Crystal	Space group	Case	Method	Remark	Result
reaction MoHCp(CO)3* → MoH(cyclo[CCHCHCHCH])(CO)3* + H* on Mo(110) precovered with 1.7 (Cp) per nm²	-	surface cell area 1.75 nm²	optB88-vdW//rev-vdW-DF2	the same calculation in rev-vdW-DF2 missed its lab check on clean surfaces' barriers; an adsorbed state may be short-lived; it may split as it lands; the barrier may be too high, as the path starts above the reactants' lowest state	activation barrier from the adsorbed reactant 1.82 eV
aluminum nitride (AlN)	-	yttrium–hydrogen complex (Y(Al)–H(i)), charge +1, atom: N with 1 H at 1.02 Å, 3 Al at 1.95 to 1.98 Å and 1 Y at 2.21 Å, 1.0 Å from the defect	HSE06 ΔSCF on r2SCAN geometries	such values missed their lab check	core-level N 1s binding-energy shift (relative to the perfect crystal) 1.97 eV
platinum dialuminide (PtAl2)	Fm-3m, #225	free-standing wire, 1.15 nm across and running along [100],, periodic Al24Pt12 cell of 36 atoms, current parallel to the wire, at 300 K	PBEsol + non-self-consistent spin-orbit coupling on rescaled r2SCAN geometries	not checked against measurements; partly reconstructed from the ideal cut	ballistic conductance 5.58 G₀; ballistic conductance per cross-sectional area 0.415 ×10¹⁵ S/m²; ratio to the bulk's ballistic conductance per area 0.477; ratio to the bulk's conductivity (at the same constant relaxation time) 0.217
Mg_BV_N centre in freestanding single-layer hexagonal BN	-	-	r2SCAN+rVV10 with spin–orbit coupling	such values missed their lab check	transition level above valence band (+1/0) -0.35 eV; transition level relative to the vacuum level (+1/0) -6.39 eV; transition level above valence band (0/-1) 3.86 eV; transition level relative to the vacuum level (0/-1) -2.18 eV